First-principles data

r²SCAN+rVV10 predicts that a wurtzite Al0.67Sc0.33N(0001) film sandwiched between two Pt(111) electrodes under short-circuit boundary conditions (8 cation planes thick, ordered alloy with zigzag chains of the rarer cation, fcc Pt strained to fit the film, abrupt single-domain model, with Ga in place of all the outermost cations at its top interface, polarized toward the top interface) (remark: not checked against measurements) has a P_⊥ (E = 0, mid-film structure, vs. layered hexagonal) of 107.6 μC cm⁻², an electric displacement D at the film center of 109.0 μC cm⁻², an out-of-plane strain ε_zz in the middle of the film (vs. bulk at the same in-plane lattice constants) of 0.1 % and a bulk value of the average out-of-plane cation–anion polar shift of 0.50 angstrom.

RPBE-D3//r²SCAN+rVV10 predicts that CF2 adsorption on the bare tetragonal-phase SrTiO3(001) slab, SrO termination (coverage 0.83 per nm², reacted: split into CO (with O from the surface, on Sr), F (on Sr and Ti) and F (on Sr), 2 C-F bonds opened) (remark: not checked against measurements; the real surface's reconstruction is left out; other products may be lower) has an E_ads for reactive adsorption from the gas phase (negative if exothermic) of -4.91 eV.

HSE06 (partly with r²SCAN force constants) + T-matrix and Boltzmann transport predicts that interstitial As in 4H-SiC (space group P63mc) (4H polytype, neutral, 1 unpaired electron, averaged over directions) (remark: the same calculation in r2SCAN missed its lab check; leaves out scattering by the defect's spin or reorientation; from a small supercell, whose images affect the defect strongly) has a defect concentration for a 10% reduction in lattice thermal conductivity at room temperature of 1.2e+18 cm⁻³ and a defect concentration for a 50% reduction in lattice thermal conductivity at room temperature of 2.6e+19 cm⁻³.

HSE06 on r²SCAN geometries predicts that α-Ga2O3 (R-3c) with F/(F+O) = 2.08% (1.3×10²¹ cm⁻³) (periodic array of neutral dopants, at the undoped r2SCAN lattice, no spin-orbit coupling) (remark: not checked against measurements) has a no. of mobile electrons per dopant atom of 1 and a calculated energy gap of the pure host crystal of 4.616 eV.